Computed values

We ran r2SCAN on rhombohedral Laves phase Gd2Rh3Ga and found that its net magnetization is 2.37 μB/atom.
We ran r2SCAN+U+rVV10 on MoI3 [R-3, no. 148] and found that its atomic volume is 36.7 Å^3/atom.